DFT results

Hf2ZrNbO8 (Pmm2, #25)
functional: RPBE
remark: doubtful
near-Fermi-level density of states (DOS, window half-width ≈ 0.4 eV): 0.257 states/eV per atom

W3MoSe2Te6 (Pm)
functional: rev-vdW-DF2
near-Fermi-level density of states (DOS, window half-width ≈ 0.4 eV): 0.267 states/eV per atom

In2TeP (Ama2, #40)
functional: revPBE
near-Fermi-level density of states (DOS, window half-width ≈ 0.4 eV): 0.253 states/eV per atom

Cu2SSe (P-6m2, #187)
functional: PBEsol
near-Fermi-level density of states (DOS, window half-width ≈ 0.4 eV): 0.322 states/eV per atom

Nb7Pt6 (R-3m, #166)
functional: PBEsol
near-Fermi-level density of states (DOS, window half-width ≈ 0.4 eV): 0.818 states/eV per atom

L10 PtMn
functional: PBEsol
remark: doubtful: the run may have ended in a false, metastable or unconverged electronic or spin state
near-Fermi-level density of states (DOS, window half-width ≈ 0.4 eV): 0.591 states/eV per atom
maximum local spin moment: 3.445 Bohr magnetons
expt.: ordered moment 4.3 μB (for Mn, neutron diffraction)

Mo3ReS8 (Pmm2, #25), -3% biaxial strain parallel to (010), zero out-of-plane strain
functional: r²SCAN
near-Fermi-level density of states (DOS, window half-width ≈ 0.4 eV): 0.213 states/eV per atom

SnGeSi4 (Cm, #8), +1.6% uniaxial strain parallel to [100]
functional: PBEsol
near-Fermi-level density of states (DOS, window half-width ≈ 0.4 eV): 0.050 states/eV per atom

NbWTi2O8 (Pm, #6)
functional: PBE
near-Fermi-level density of states (DOS, window half-width ≈ 0.4 eV): 0.423 states/eV per atom

TaW2Mo2C5 (P-6m2, #187)
functional: PBEsol
near-Fermi-level density of states (DOS, window half-width ≈ 0.4 eV): 0.295 states/eV per atom
Voigt–Reuss–Hill shear modulus: 241.6 GPa
VRH Young's modulus: 595.6 GPa
highest zone-center phonon frequency of the computed cell: 746.1 cm^-1
E − E(P3m1 order, 7% unlike pairs): 0.063 meV atom⁻¹
ν_VRH: 0.233

W3O8 (Cmmm, #65), ε_biax = -0.75% in the (001) plane
functional: PBE
near-Fermi-level density of states (DOS, window half-width ≈ 0.4 eV): 0.315 states/eV per atom
total energy per atom referenced to zero strain: 3.091 meV atom⁻¹
average in-plane normal stress (+ tensile, − compressive): -5.469 GPa

MnAu (C2/m, #12)
functional: PBE
near-Fermi-level density of states (DOS, window half-width ≈ 0.4 eV): 0.766 states/eV per atom
maximum local spin moment: 3.571 Bohr magnetons
expt.: MnAu (body-centred tetragonal, c/a < 1, P4/mmm): ordered moment 4.2 μB (for Mn)

CrMoN2 (P-3m1, #164), P-3m1 ordering, 12% unlike pairs
functional: PBE
near-Fermi-level density of states (DOS, window half-width ≈ 0.4 eV): 0.596 states/eV per atom

NbNi9Al2 (P4/mmm, #123), +0.75% uniaxial strain parallel to [100]
functional: PW91
remark: doubtful
near-Fermi-level density of states (DOS, window half-width ≈ 0.4 eV): 0.495 states/eV per atom

NiCr2Se4 (Fd-3m, #227)
functional: PBE
remark: doubtful
near-Fermi-level density of states (DOS, window half-width ≈ 0.4 eV): 0.551 states/eV per atom
spin polarization near the Fermi level: 56.71 %
maximum local spin moment: 2.780 Bohr magnetons

ZrTi2N3 (C2/m, #12)
functional: TPSS
near-Fermi-level density of states (DOS, window half-width ≈ 0.4 eV): 0.397 states/eV per atom

Sn2SSe3 (P-6m2, #187), lattice fixed to that of W2SSe3
functional: LDA
near-Fermi-level density of states (DOS, window half-width ≈ 0.4 eV): 0.586 states/eV per atom

delta-MoN (P63mc), -3% biaxial strain in the (0001) plane, other dimensions held
functional: LDA
near-Fermi-level density of states (DOS, window half-width ≈ 0.4 eV): 0.402 states/eV per atom
total energy per atom referenced to zero strain: 48.49 meV atom⁻¹
average in-plane normal stress (+ tensile, − compressive): -28.85 GPa

FePt2Ni9 (Cmmm)
functional: LAK
near-Fermi-level density of states (DOS, window half-width ≈ 0.4 eV): 0.851 states/eV per atom
spin polarization near the Fermi level: -68.04 %
maximum local spin moment: 3.254 Bohr magnetons

W3VS8 (P-6m2, #187)
functional: r²SCAN
near-Fermi-level density of states (DOS, window half-width ≈ 0.4 eV): 0.101 states/eV per atom
spin polarization near the Fermi level: -40.11 %
maximum local spin moment: 0.972 Bohr magnetons

NbWMo2S8 (Cm), at 6 GPa
functional: r²SCAN
remark: doubtful
near-Fermi-level density of states (DOS, window half-width ≈ 0.4 eV): 0.223 states/eV per atom

TaB2 (P6_3/mmc, #194)
functional: PBE
near-Fermi-level density of states (DOS, window half-width ≈ 0.4 eV): 0.098 states/eV per atom

MoTe2 (Pa-3, #205), at 1.5 GPa
functional: r²SCAN
near-Fermi-level density of states (DOS, window half-width ≈ 0.4 eV): 0.292 states/eV per atom
spin polarization near the Fermi level: -85.82 %
maximum local spin moment: 2.033 Bohr magnetons

Pt4GeSi3 (Cmc21)
functional: TPSS
near-Fermi-level density of states (DOS, window half-width ≈ 0.4 eV): 0.258 states/eV per atom